DFT results

At the HSE level, olivine magnesium orthosilicate shows a complexity factor of the electrons in HSE06 of 1, an electron mass in HSE06, in the lightest direction of 0.42 mₑ, an electron mass in HSE06, in the heaviest direction of 0.44 mₑ, a least vertical distance from the electrons' band to the next, near its edge, in HSE06 of 1.61 eV, an assured complexity factor of the electrons in HSE06 of 1 and an assured density-of-states mass of the electrons in HSE06 of 0.42 mₑ.
At the r2SCAN+rVV10 level, Im-3m Na(110) on P63/mmc K3P(10-10) (remark: this method failed a lab check: work of separation) shows a work of separation of 0.238 J/m².
At the r2SCAN+rVV10 with HSE06 band edges level, a bilayer with HfSSe on top of ZrSe2 shows an electron barrier from the lower sheet into the upper of 0.116 eV.
According to r2SCAN+rVV10 with HSE06 band edges, a TiB2(10-12) contact to Cu2MgSiS4(010) (remark: this method failed a lab check: a barrier's change between two metals on one substrate) has an electron barrier of 1.21 eV and a hole barrier of 1.89 eV.